| Compound | Symmetry | System | Theory | Remark | Result | expt. |
|---|---|---|---|---|---|---|
| Li<sub>7</sub>AgCo<sub>8</sub>C<sub>32</sub>O<sub>32</sub> | R3m, #160 | - | r2SCAN | - | net magnetization 0.0 μB per atom | - |
| SrCaPI | R3m, #160 | - | HSE06+D3 | - | calculated smallest direct band-gap energy E<sub>g</sub>,dir 2.43 eV; calculated band gap with SOC 2.16 eV; mass density 3.92 g/cc; formation energy with respect to competing phases 6 meV/atom | - |
| AlSiTe | R-3m, #166 | - | r2SCAN+D4 | - | mean atomic volume 27 Å³ per atom | - |
| LiCu<sub>3</sub>TiTe<sub>4</sub> | P-43m, #215 | - | a search for surface states (r2SCAN) | - | calculated energy range of the band gap covered by surface states 0.02 eV; calculated energy by which filled surface states extend into the bandgap 0.00 eV; calculated energy depth to which empty surface states extend into the bandgap 0.02 eV | - |
| rutile titania | - | - | r2SCAN+U | - | mass density 4.23 g/cc; formation energy with respect to competing phases 8 meV/atom | density 4.26 g/cm³ (rutile, specific gravity) |
| Ti6TaRu7 | R-3 | (07-72) surface | r2SCAN | - | electron work function 3.7 eV | - |
| RbMo2O4 | C2/c | - | r2SCAN | - | incompressibility 103 GPa | - |
| W<sub>2</sub>Re<sub>2</sub>AlSi<sub>7</sub> | Imm2, #44 | H interstitial | r2SCAN | - | binding energy (BE) of one additional H atom -1.91 eV; partial atomic volume of a single added H atom 3.6 Å^3; difference in total cell magnetic moment (with minus without one interstitial H atom) 0.00 μB | - |
| BaLa<sub>2</sub>O<sub>4</sub>(01-18) surface | R-3m, #166 | - | r2SCAN+rVV10 | - | surface energy 0.9 J/m^2 | - |
| NaWS4 | P2 | - | r2SCAN+rVV10 | - | net magnetization 0.0 μB per atom | - |
| dizirconium trioxide(111) surface | P-4m2, #115 | - | PBEsol | - | surface energy 1.8 J/m^2 | - |
| Li<sub>2</sub>MnHfO<sub>4</sub> | P4<sub>1</sub>22, #91 | neutral O-site vacancy | r2SCAN+U | - | net moment change per monovacancy (ΔM<sub>vac</sub>) 0.00 μB | - |
| LuNi | Pm-3m | (110) surface, no spin | r2SCAN | - | surface energy 1.4 J/m^2 | - |
| Gd<sub>25</sub>Rh<sub>53</sub> | P-3m1, #164 | neutral Rh-site vacancy | r2SCAN | - | net moment change per monovacancy (ΔM<sub>vac</sub>) -0.14 μB | - |
| CsAgHfTe<sub>3</sub>(011) surface | P2<sub>1</sub>/m, #11 | - | r2SCAN+rVV10 | - | surface energy 0.4 J/m^2 | - |
| Ba<sub>4</sub>Sr<sub>3</sub>O<sub>2</sub>(O<sub>2</sub>)<sub>5</sub> | I4/mmm, #139 | - | HSE06 | - | formation energy per atom -2.0 eV per atom | - |
| Ca<sub>2</sub>BiVO<sub>6</sub>(221) surface | Cmc2<sub>1</sub>, #36 | - | r2SCAN | - | surface energy 0.8 J/m^2 | - |
| CdSc<sub>4</sub>Hf(AsO<sub>4</sub>)<sub>6</sub> | Cm, #8 | neutral O-site vacancy | r2SCAN | - | net moment change per monovacancy (ΔM<sub>vac</sub>) 0.00 μB | - |
| CuGeAsTe(0001) surface | R3m, #160 | - | RPBE | relaxed again to a volume 9% larger than its try's | RPBE ΔE<sub>ads</sub>(*H) 0.18 eV; ΔE<sub>ads</sub>(CO) at the RPBE level -0.67 eV; relative adsorption energy E<sub>ad</sub>(H) − E<sub>ad</sub>(CO) at the RPBE level 0.85 eV | - |
| Cu<sub>3</sub>Al(001) surface | Pmmn, #59 | - | r2SCAN | on (001), C next to Cu, O to Al and Cu | dissociation barrier of adsorbed CO<sub>2</sub> (r2SCAN) 0.76 eV; DFT-r2SCAN reaction barrier for CO<sub>2</sub> dissociation starting from the free molecule and clean surface 0.65 eV; r2SCAN energy of CO<sub>2</sub> fragments coadsorbed on neighboring sites -0.01 eV; CO<sub>2</sub> dissociation TS energy (r2SCAN) 0.65 eV | - |
| ZnGaAlO<sub>4</sub>(001) surface | Imma, #74 | - | r2SCAN | - | surface energy 1.4 J/m^2 | - |
| Y<sub>8</sub>SnTa<sub>3</sub>O<sub>21</sub> | C2, #5 | - | r2SCANh | - | net magnetization 0.0 μB per atom | - |
| ordered ReGa<sub>0.5</sub>Al<sub>0.5</sub>Si(001) surface | Pmma, #51 | - | r2SCAN | - | surface energy 2.0 J/m^2 | - |
| KCa<sub>2</sub>PdSbO<sub>6</sub> | C2/c, #15 | - | HSE06 | - | calculated band gap 3.7 eV | - |
| Be<sub>3</sub>CrO<sub>6</sub> | P-42<sub>1</sub>m, #113 | - | r2SCAN+rVV10 | - | incompressibility 74 GPa | - |
| RbMgSb | P6<sub>3</sub>/mmc, #194 | - | the study of doping limits (r2SCAN, against HSE06's band edges) | - | n-type dopability limit below the conduction-band minimum (CBM) -0.60 eV | - |
| WGe | P4/nmm | - | r2SCAN | - | formation energy per atom 0.1 eV per atom | - |
| Ba<sub>15</sub>AgW<sub>7</sub>ReO<sub>40</sub> | Cm, #8 | - | HSE06 | - | formation energy per atom -2.6 eV per atom | - |
| CsBa7Ir12O38 | R3 | neutral O vacancy | r2SCAN | - | net moment change per monovacancy (ΔM<sub>vac</sub>) 1.95 μB | - |
| MgFeO<sub>2</sub> | P2<sub>1</sub>/c, #14 | - | r2SCAN+U | - | mean atomic volume 10 Å³ per atom | - |
| strontium selenite(001) surface | P2<sub>1</sub>/m, #11 | - | r2SCAN+rVV10 | about 0.5 eV more on a face of like energy | ionization potential (semilocal DFT) 5.83 eV; semilocal EA 1.66 eV | - |
| Ba3V6O17(O2) | P1 | - | r2SCAN | - | formation energy per atom -2.7 eV per atom | - |